ZnCl(ads) on Ir(111)
functional: rev-vdW-DF2
shortest adsorbate-to-substrate Zn–Ir bond distance: 2.62 Å
adsorbate Zn–Cl bond length: 2.11 Å